Relaxed structures from a DFT study of Si on Ga's site at the Ga core of the perfect 60° dislocation in GaP (F-43m)

They can include metastable forms and reference structures, such as a clean host or a free molecule. Learned potentials proposed many of the starting structures, and made any amorphous part.

The defect in the dipole's cell (Ga287P288Si, charge -1), relaxed in r2SCAN:
576
Lattice="18.2202 -18.9769 -0.8794 21.7806 18.9769 0.4988 0 0 15.4207" pbc="T T T"
P 23.819 -0.411 -0.193
Ga 25.975 0.422 -0.218
P 22.114 -3.565 0.009
Ga 17.618 -2.766 -0.01
Ga 24.329 -2.748 0.016
P 20.062 -6.722 0.146
Ga 22.28 -5.93 0.129
P 15.469 -3.606 0.069
P 19.86 -16.206 0.184
Ga 15.516 -15.415 0.232
Ga 22.147 -15.409 0.187
P 22.301 -13.035 0.216
Ga 24.573 -12.272 0.236
Ga 17.865 -12.247 0.24
P 17.903 -9.887 0.243
P 24.622 -9.875 0.215
Ga 20.118 -9.087 0.203
P 26.879 -6.637 0.194
Ga 15.633 -5.954 0.202
P 29.165 -3.27 0.179
P 15.651 -13.058 0.295
Ga 26.877 -9.061 0.256
Ga 29.132 -5.731 0.258
P 10.663 -0.659 0.264
Ga 13.522 -9.122 0.355
P 13.468 -6.794 0.358
Ga 11.186 -2.928 0.383
P 11.327 -9.897 0.479
Ga 31.617 -2.61 0.454
Ga 9.105 -6.132 0.586
P 38.914 -0.42 0.62
Ga 34.623 0.425 0.631
P 6.883 -6.783 0.692
P 9.097 -3.843 0.704
P 32.33 -0.274 0.655
Ga 4.985 -2.747 0.839
P 35.082 2.758 0.78
Ga 30.867 3.807 0.925
Ga 33.113 6.767 0.911
P 5.525 -0.428 1.031
Ga 7.873 0.3 1.042
Ga 1.188 0.425 1.001
P 30.894 6.104 1.023
Ga 29.1 0.847 1.15
P 8.491 2.634 1.107
Ga 28.664 9.879 1.126
P 28.693 3.125 1.245
Ga 10.912 3.322 1.235
P 10.881 5.779 1.215
Ga 26.481 6.834 1.236
P 13.132 9.09 1.235
P 26.45 9.155 1.237
P 24.33 5.949 1.329
Ga 13.126 6.664 1.287
P 19.874 9.081 1.335
Ga 15.389 9.88 1.303
Ga 22.091 9.886 1.314
P 22.146 12.249 1.333
P 15.452 12.272 1.3
Ga 17.724 13.037 1.344
Ga 24.362 13.071 1.298
P 15.622 2.73 1.42
Ga 24.471 3.592 1.387
P 17.694 5.917 1.368
Ga 19.913 6.713 1.369
P 17.923 15.405 1.395
P 24.535 15.427 1.37
Ga 20.21 16.215 1.409
P 13.864 -0.51 1.501
P 22.313 2.755 1.48
Ga 17.839 3.544 1.454
Ga 16.014 0.371 1.602
P 20.516 -0.42 1.699
Ga 22.685 0.406 1.696
P 27.183 -0.288 1.765
P 18.754 -3.574 1.94
Ga 20.941 -2.768 1.907
P 25.57 -3.496 1.983
Ga 14.347 -2.81 1.978
Ga 27.811 -2.588 2.02
P 16.548 -16.23 2.149
Ga 18.791 -15.403 2.12
Ga 21.193 -12.242 2.144
P 21.242 -9.871 2.133
Ga 23.482 -9.082 2.132
P 16.739 -6.747 2.13
P 23.446 -6.702 2.071
Ga 18.93 -5.934 2.066
Ga 25.681 -5.877 2.096
P 18.952 -13.039 2.16
Ga 14.578 -12.261 2.234
P 27.996 -9.91 2.201
Ga 16.799 -9.101 2.175
P 30.263 -6.608 2.21
P 14.603 -9.916 2.267
Ga 12.37 -6.033 2.302
Ga 32.554 -5.88 2.338
P 12.256 -3.713 2.289
Ga 10.223 -9.161 2.429
P 32.715 -3.494 2.376
Ga 35.065 -2.752 2.445
Si 31.23 0.703 2.436
P 10.2 -6.855 2.487
Ga 5.844 -5.968 2.645
P 35.609 -0.421 2.552
Ga 37.886 0.402 2.557
P 5.934 -3.629 2.742
Ga 8.146 -2.969 2.672
Ga 34.075 3.6 2.717
P 31.855 2.87 2.805
P 34.149 5.938 2.816
P 2.217 -0.396 2.924
P 8.767 -0.703 2.995
Ga 4.508 0.413 2.957
P 5.015 2.754 2.992
Ga 7.366 3.478 3.029
P 7.466 5.877 3.05
Ga 29.786 6.832 2.973
P 29.771 9.142 3.031
Ga 9.751 6.633 3.122
Ga 12.007 9.934 3.142
P 12.173 2.614 3.201
Ga 27.617 3.816 3.162
P 14.303 5.89 3.238
P 27.577 6.123 3.162
P 16.519 9.082 3.241
P 23.183 9.094 3.237
Ga 25.372 9.925 3.18
P 25.41 12.264 3.214
Ga 12.623 0.242 3.32
P 25.555 2.818 3.343
Ga 14.41 3.498 3.308
P 21.035 5.924 3.305
Ga 16.543 6.699 3.282
Ga 23.228 6.736 3.258
Ga 18.761 9.868 3.262
P 18.826 12.239 3.27
Ga 21.067 13.042 3.271
P 21.266 15.406 3.327
Ga 23.513 16.242 3.314
P 19 2.751 3.408
Ga 21.19 3.562 3.39
P 17.19 -0.426 3.579
Ga 19.364 0.395 3.587
Ga 25.994 0.493 3.602
P 23.85 -0.396 3.66
Ga 17.616 -2.768 3.846
P 15.467 -3.608 3.925
P 22.12 -3.558 3.864
Ga 24.335 -2.738 3.867
P 19.858 -16.206 4.039
Ga 22.146 -15.409 4.042
P 20.064 -6.72 4.001
P 26.876 -6.641 4.046
Ga 22.282 -5.926 3.983
P 29.149 -3.282 4.017
Ga 15.495 -15.419 4.082
P 15.643 -13.06 4.149
P 22.299 -13.036 4.071
Ga 24.573 -12.273 4.091
Ga 17.859 -12.249 4.093
P 17.901 -9.888 4.098
P 24.621 -9.876 4.07
Ga 20.118 -9.086 4.057
Ga 26.875 -9.064 4.109
Ga 15.631 -5.957 4.057
Ga 29.128 -5.741 4.105
P 10.665 -0.66 4.121
Ga 13.518 -9.129 4.209
P 13.466 -6.799 4.213
Ga 11.187 -2.929 4.239
P 11.323 -9.909 4.331
Ga 31.585 -2.608 4.263
P 32.159 -0.244 4.336
Ga 9.106 -6.132 4.442
Ga 34.528 0.434 4.443
P 6.884 -6.785 4.549
P 38.91 -0.421 4.475
P 9.097 -3.844 4.56
P 35.047 2.759 4.637
Ga 4.986 -2.749 4.695
Ga 30.878 3.768 4.802
Ga 33.108 6.752 4.768
P 5.529 -0.429 4.886
Ga 7.876 0.299 4.897
Ga 1.186 0.425 4.857
P 30.891 6.073 4.859
P 8.492 2.633 4.962
P 28.713 3.033 5.043
Ga 28.666 9.877 4.983
Ga 10.913 3.322 5.09
P 10.881 5.779 5.07
Ga 13.126 6.664 5.142
Ga 26.482 6.836 5.102
P 13.132 9.09 5.089
P 26.452 9.155 5.099
P 17.694 5.916 5.225
P 24.329 5.956 5.191
Ga 19.913 6.712 5.228
P 19.874 9.079 5.192
Ga 15.388 9.882 5.158
Ga 22.092 9.884 5.172
P 22.148 12.246 5.19
P 15.451 12.275 5.151
Ga 17.724 13.036 5.198
Ga 24.363 13.069 5.159
P 17.921 15.404 5.248
P 24.538 15.425 5.227
P 15.623 2.729 5.277
P 22.308 2.756 5.34
Ga 17.84 3.544 5.311
Ga 24.458 3.603 5.259
Ga 20.208 16.213 5.262
P 13.864 -0.511 5.359
Ga 16.013 0.37 5.46
Ga 22.695 0.408 5.545
P 20.525 -0.418 5.554
P 27.14 -0.34 5.588
P 18.757 -3.571 5.795
P 25.571 -3.506 5.838
Ga 14.346 -2.812 5.834
Ga 20.945 -2.766 5.763
Ga 29.041 0.875 5.778
P 23.445 -6.703 5.926
Ga 18.933 -5.931 5.921
Ga 27.828 -2.644 5.89
P 16.532 -16.23 5.998
Ga 18.781 -15.404 5.97
P 18.947 -13.04 6.014
Ga 21.19 -12.243 5.997
P 21.24 -9.872 5.987
Ga 16.804 -9.095 6.031
Ga 23.481 -9.084 5.987
P 16.742 -6.742 5.985
Ga 25.682 -5.887 5.951
Ga 14.589 -12.245 6.093
P 14.609 -9.904 6.123
P 27.997 -9.909 6.055
P 30.263 -6.604 6.062
P 12.256 -3.717 6.144
Ga 12.369 -6.037 6.157
Ga 32.55 -5.859 6.18
P 32.702 -3.46 6.206
Ga 10.223 -9.168 6.283
P 10.2 -6.861 6.341
Ga 35.056 -2.743 6.29
P 35.547 -0.407 6.372
Ga 37.85 0.405 6.391
Ga 31.337 0.687 6.433
Ga 5.844 -5.97 6.502
Ga 8.145 -2.971 6.528
P 5.933 -3.631 6.599
Ga 34.087 3.637 6.592
P 31.89 2.95 6.701
P 34.167 5.965 6.677
P 2.224 -0.397 6.774
Ga 4.511 0.414 6.81
P 5.016 2.754 6.846
Ga 29.802 6.811 6.825
P 8.765 -0.704 6.851
Ga 7.367 3.479 6.883
P 7.467 5.877 6.905
P 29.774 9.126 6.881
Ga 27.65 3.769 7.01
P 27.599 6.08 7.003
Ga 9.751 6.634 6.976
Ga 12.008 9.936 6.996
Ga 25.376 9.917 7.044
P 12.172 2.613 7.056
P 14.302 5.89 7.093
Ga 16.541 6.698 7.137
Ga 23.229 6.737 7.123
P 16.518 9.081 7.093
P 23.183 9.094 7.097
Ga 18.759 9.868 7.116
P 18.825 12.239 7.123
P 25.411 12.258 7.074
Ga 21.066 13.042 7.125
Ga 12.62 0.241 7.176
P 25.569 2.806 7.194
Ga 14.408 3.498 7.163
P 21.037 5.923 7.164
P 21.267 15.405 7.179
Ga 23.513 16.243 7.166
P 19.002 2.751 7.267
Ga 21.192 3.56 7.254
P 17.195 -0.424 7.435
Ga 19.371 0.396 7.443
P 23.853 -0.409 7.515
Ga 25.989 0.482 7.482
P 22.122 -3.56 7.72
Ga 17.618 -2.766 7.701
Ga 24.341 -2.751 7.728
Ga 22.283 -5.928 7.839
P 15.469 -3.606 7.78
P 19.855 -16.205 7.889
Ga 15.497 -15.418 7.943
Ga 22.144 -15.408 7.894
P 22.299 -13.035 7.924
Ga 24.572 -12.273 7.945
Ga 17.861 -12.248 7.95
P 24.621 -9.876 7.924
Ga 20.119 -9.086 7.913
P 20.065 -6.72 7.856
P 26.879 -6.643 7.903
Ga 15.632 -5.954 7.912
P 29.167 -3.288 7.886
P 15.646 -13.059 8.006
P 17.903 -9.887 7.953
Ga 26.876 -9.065 7.965
Ga 29.133 -5.747 7.963
P 10.663 -0.663 7.976
Ga 13.52 -9.125 8.067
P 13.467 -6.796 8.069
Ga 11.185 -2.932 8.093
Ga 31.626 -2.627 8.148
P 11.324 -9.904 8.19
Ga 9.105 -6.137 8.296
P 38.908 -0.418 8.301
P 32.264 -0.31 8.317
Ga 34.571 0.423 8.331
P 6.884 -6.795 8.402
P 9.096 -3.848 8.415
P 35.056 2.759 8.5
Ga 4.984 -2.748 8.55
Ga 33.111 6.758 8.631
P 5.526 -0.428 8.742
Ga 1.184 0.426 8.697
Ga 30.895 3.788 8.682
P 30.89 6.089 8.735
Ga 7.873 0.3 8.753
P 8.491 2.634 8.817
Ga 28.668 9.864 8.836
P 28.74 3.001 8.917
Ga 10.912 3.322 8.945
P 10.88 5.779 8.925
P 13.131 9.092 8.944
P 24.339 5.944 9.046
Ga 13.125 6.665 8.997
Ga 26.506 6.789 8.961
P 19.871 9.081 9.047
P 26.462 9.121 8.951
Ga 15.386 9.886 9.006
Ga 22.088 9.886 9.028
P 22.145 12.249 9.046
P 15.448 12.281 8.994
Ga 17.721 13.04 9.047
Ga 24.359 13.075 9.011
P 15.622 2.73 9.132
Ga 24.482 3.591 9.129
P 17.692 5.918 9.08
Ga 19.911 6.714 9.083
P 17.92 15.408 9.09
P 24.534 15.429 9.082
Ga 20.207 16.216 9.111
P 13.863 -0.511 9.212
P 22.324 2.752 9.196
Ga 17.838 3.545 9.167
Ga 16.012 0.371 9.313
P 20.536 -0.418 9.409
Ga 22.712 0.404 9.412
P 27.171 -0.336 9.456
P 18.759 -3.57 9.65
Ga 20.947 -2.766 9.62
P 25.577 -3.507 9.698
Ga 14.346 -2.811 9.689
Ga 29.1 0.845 9.702
Ga 18.79 -15.402 9.825
P 21.242 -9.87 9.842
Ga 23.483 -9.084 9.842
P 16.743 -6.741 9.84
P 23.448 -6.703 9.782
Ga 18.933 -5.93 9.776
Ga 25.685 -5.888 9.809
Ga 27.837 -2.646 9.752
P 16.548 -16.228 9.853
P 18.953 -13.038 9.869
Ga 14.591 -12.243 9.95
Ga 21.193 -12.241 9.853
P 27.996 -9.911 9.911
Ga 16.805 -9.094 9.886
P 30.265 -6.61 9.921
P 14.611 -9.903 9.979
Ga 12.369 -6.036 10.013
Ga 32.558 -5.886 10.041
P 12.256 -3.716 10
Ga 10.222 -9.167 10.141
P 32.729 -3.507 10.072
Ga 35.075 -2.752 10.147
P 10.2 -6.86 10.197
P 35.636 -0.424 10.221
Ga 37.9 0.404 10.241
Ga 31.405 0.67 10.329
Ga 5.845 -5.972 10.352
Ga 8.145 -2.971 10.382
P 5.934 -3.632 10.451
Ga 34.089 3.636 10.456
P 34.17 5.966 10.538
P 2.21 -0.392 10.627
P 31.893 2.951 10.58
P 8.765 -0.704 10.705
Ga 4.503 0.415 10.664
P 5.013 2.754 10.7
Ga 7.365 3.478 10.738
Ga 29.798 6.817 10.697
P 29.771 9.13 10.743
P 7.465 5.877 10.759
Ga 9.75 6.633 10.832
P 12.172 2.614 10.911
Ga 27.696 3.706 10.938
P 14.301 5.892 10.948
P 27.614 6.035 10.872
P 16.514 9.09 10.948
P 23.184 9.091 10.947
Ga 12.007 9.934 10.852
Ga 25.375 9.919 10.881
P 25.41 12.259 10.92
Ga 12.621 0.242 11.03
Ga 14.408 3.499 11.018
P 21.037 5.922 11.015
Ga 16.54 6.704 10.992
Ga 23.231 6.733 10.974
Ga 18.756 9.873 10.971
P 18.82 12.245 10.977
Ga 21.062 13.047 10.979
P 21.26 15.411 11.034
Ga 23.508 16.247 11.021
P 19.004 2.751 11.118
P 25.587 2.79 11.062
Ga 21.196 3.559 11.106
P 17.193 -0.425 11.286
Ga 19.368 0.395 11.293
P 23.876 -0.407 11.379
Ga 26.031 0.466 11.378
P 15.468 -3.607 11.635
P 22.123 -3.56 11.575
Ga 17.617 -2.766 11.555
Ga 24.343 -2.751 11.589
P 19.859 -16.204 11.746
P 20.066 -6.719 11.711
Ga 22.284 -5.927 11.695
P 29.177 -3.283 11.745
Ga 15.509 -15.417 11.797
Ga 22.146 -15.408 11.751
P 22.3 -13.035 11.78
Ga 24.573 -12.272 11.801
Ga 17.866 -12.247 11.805
P 17.905 -9.886 11.808
P 24.622 -9.876 11.78
Ga 20.12 -9.085 11.768
Ga 26.877 -9.063 11.821
P 26.881 -6.641 11.76
Ga 15.631 -5.955 11.767
Ga 29.135 -5.739 11.82
P 10.662 -0.66 11.831
P 15.653 -13.058 11.86
Ga 13.518 -9.126 11.922
P 13.466 -6.797 11.924
Ga 11.186 -2.929 11.949
P 11.323 -9.907 12.046
Ga 31.652 -2.646 11.994
P 32.405 -0.368 12.135
Ga 9.105 -6.133 12.151
P 38.911 -0.416 12.175
Ga 34.657 0.411 12.162
P 6.883 -6.787 12.257
P 9.096 -3.844 12.27
Ga 4.984 -2.748 12.403
P 35.075 2.757 12.354
Ga 33.103 6.753 12.488
P 5.523 -0.428 12.594
Ga 7.871 0.299 12.607
Ga 1.185 0.427 12.563
Ga 30.862 3.767 12.554
P 30.884 6.076 12.598
P 8.49 2.634 12.671
Ga 28.665 9.874 12.692
Ga 10.911 3.323 12.8
P 10.88 5.78 12.781
Ga 26.492 6.818 12.79
P 13.131 9.092 12.802
P 26.454 9.142 12.791
P 28.748 2.905 12.867
P 17.693 5.919 12.933
P 24.337 5.941 12.896
Ga 13.125 6.666 12.853
Ga 19.912 6.714 12.935
P 19.872 9.082 12.899
Ga 15.386 9.886 12.87
Ga 22.089 9.887 12.879
P 15.447 12.28 12.866
P 22.144 12.251 12.898
Ga 17.721 13.039 12.908
Ga 24.36 13.072 12.862
P 24.533 15.429 12.934
P 15.622 2.731 12.985
P 22.32 2.753 13.047
Ga 17.839 3.546 13.019
Ga 24.484 3.583 12.987
P 17.922 15.407 12.957
Ga 20.208 16.219 12.972
P 13.864 -0.51 13.067
Ga 16.014 0.371 13.167
P 20.525 -0.419 13.256
P 27.203 -0.331 13.345
Ga 22.697 0.403 13.256
P 18.756 -3.571 13.504
Ga 14.347 -2.81 13.544
Ga 20.944 -2.767 13.473
P 23.444 -6.707 13.638
Ga 18.933 -5.93 13.631
P 25.572 -3.511 13.556
Ga 27.826 -2.625 13.597
P 16.551 -16.229 13.712
Ga 18.793 -15.403 13.683
P 18.953 -13.039 13.726
Ga 21.193 -12.243 13.709
P 21.241 -9.872 13.698
Ga 16.806 -9.093 13.74
Ga 23.481 -9.085 13.698
P 16.743 -6.741 13.695
Ga 25.68 -5.887 13.664
Ga 14.596 -12.242 13.801
P 14.612 -9.902 13.834
P 27.997 -9.908 13.768
P 30.264 -6.602 13.78
Ga 12.37 -6.033 13.868
Ga 32.554 -5.871 13.913
P 12.257 -3.713 13.855
Ga 10.223 -9.161 13.994
P 32.719 -3.48 13.956
Ga 35.071 -2.749 14.011
Ga 31.471 0.614 14.047
Ga 29.125 0.774 13.964
P 10.201 -6.855 14.052
P 35.618 -0.421 14.111
Ga 37.89 0.403 14.118
Ga 5.843 -5.968 14.208
Ga 8.145 -2.97 14.237
P 5.933 -3.629 14.306
Ga 34.091 3.638 14.302
P 31.911 2.921 14.418
P 34.177 5.967 14.389
P 2.216 -0.394 14.487
Ga 4.506 0.414 14.521
Ga 29.787 6.83 14.543
P 8.765 -0.703 14.56
P 5.014 2.754 14.556
Ga 7.366 3.479 14.594
P 7.467 5.878 14.615
P 29.772 9.142 14.598
Ga 27.656 3.815 14.719
P 27.579 6.119 14.713
Ga 9.751 6.635 14.688
Ga 12.007 9.938 14.709
Ga 25.374 9.919 14.736
P 12.172 2.614 14.766
P 14.302 5.891 14.803
Ga 16.542 6.7 14.847
Ga 23.231 6.736 14.822
P 16.518 9.083 14.805
P 23.183 9.094 14.8
Ga 18.759 9.87 14.826
P 18.824 12.242 14.834
P 25.41 12.26 14.774
Ga 21.065 13.045 14.835
Ga 12.622 0.242 14.885
P 25.591 2.783 14.91
Ga 14.409 3.499 14.872
P 21.037 5.923 14.868
P 21.263 15.409 14.891
Ga 23.511 16.244 14.877
P 19.001 2.752 14.971
Ga 21.192 3.559 14.956
P 17.193 -0.424 15.141
Ga 19.369 0.396 15.147
